Within DFT (PBE), Zn$_3$Pt$_3$Si$_2$ (Pmmm, No. 47) (12 GPa) is found to have a DOS within ~0.2 eV of E$_F$ of 0.268 states/eV per atom.
W$_3$Mo (P2/m, No. 10) was studied in WC, where its DOS within ~0.2 eV of E$_F$ equals 0.474 states/eV per atom and its average v$_F$ equals 7.573 10⁵ m/s.
HfPt$_3$Si$_4$ (Pm, No. 6) (+2.4% [100] uniaxial strain, lateral dimensions fixed) was studied in DFT (r2SCAN), where its DOS within ~0.2 eV of E$_F$ equals 0.447 states/eV per atom and its longitudinal stress in uniaxial tension (+) or compression (−) equals 5.410 GPa.
Within DFT (r2SCAN), Si$_2$CGe (P$\bar{4}$m2, No. 115) ((001) in-plane biaxial strain of -2%) is found to have a DOS within ~0.2 eV of E$_F$ of 0.177 states/eV per atom, a strain energy E$_s$ of 7.447 meV per atom and a mean biaxial stress (tension positive) of -3.810 GPa.
Within DFT-LDA, TiMoS$_3$Se (P3m1, No. 156) (-1.5% [11$\bar{2}$0] uniaxial strain, lateral dimensions fixed) is found to have a DOS within ~0.2 eV of E$_F$ of 0.238 states/eV per atom, a strain energy E$_s$ of 2.135 meV per atom and a longitudinal stress in uniaxial tension (+) or compression (−) of -2.384 GPa.
MoReSe$_4$ (P$\bar{6}$m2, No. 187) was studied in rev-vdW-DF2, where its DOS within ~0.2 eV of E$_F$ equals 0.589 states/eV per atom, its spin polarisation of the electronic states near the Fermi level equals 9.99 % and its highest spin moment of any atom equals 0.302 μ_B.
Within DFT (PBEsol), Hf$_4$N$_3$ (I4/mmm, No. 139) (uniaxial strain ∥ [001]: -1.5%) is found to have a DOS within ~0.2 eV of E$_F$ of 0.439 states/eV per atom, a strain energy E$_s$ of 3.772 meV per atom and a longitudinal stress in uniaxial tension (+) or compression (−) of -5.925 GPa.
InFePI (P4mm, No. 99) was studied in SCAN, where its DOS within ~0.2 eV of E$_F$ equals 0.630 states/eV per atom, its average v$_F$ equals 4.277 10⁵ m/s, its spin polarisation of the electronic states near the Fermi level equals -43.75 % and its highest spin moment of any atom equals 2.321 μ_B.
fcc copper was studied in WC, where its DOS within ~0.2 eV of E$_F$ equals 0.298 states/eV per atom and its average v$_F$ equals 10.89 10⁵ m/s.
Ga2Al2N3Sb (Pm) (-2.25% biaxial strain in the (001) plane, other dimensions held) was studied in LAK, where its DOS within ~0.2 eV of E$_F$ equals 0.081 states/eV per atom.
PdNi3Si4 (Pm) (+2% biaxial strain in the (100) plane, other dimensions held) was studied in DFT (PBE), where its DOS within ~0.2 eV of E$_F$ equals 0.338 states/eV per atom and its mean biaxial stress (tension positive) equals 6.130 GPa.
Within DFT (PBEsol), SrPdCdGa2 (P4/nmm) (remark: doubtful: the k-mesh, or the interpolation on it, may be too coarse) is found to have a DOS within ~0.2 eV of E$_F$ of 0.492 states/eV per atom.